Simulation summary

At the DFT (PBEsol) level, the (001) surface of orthorhombic Co$_{3}$Si (Cmcm) (3.6-Å-thick slab) shows a work function φ of 4.94 eV.
According to hybrid DFT (HSE06), Zn substituting for Pd in PdCu5 (Cmmm) (16.7% Zn) has a density of states N(E) averaged over approximately E$_{F}$ ± 0.4 eV of 0.228 states/eV per atom.